r²SCAN predicts that NaGdFeH6 (F-43m, #216) has a volume of 8.9 Å³ per atom.
r²SCAN predicts that Ag2ZrF6 (P21/c) has a volume of 16.9 Å³ per atom.
r2SCAN+U+rVV10 gives Cs2TlMnBr6 (Fm-3m, #225) a volume of 34.4 Å³ per atom.
r2SCAN+rVV10 predicts that Y6Te5S (C2/m, #12) has a volume of 27.7 Å³ per atom.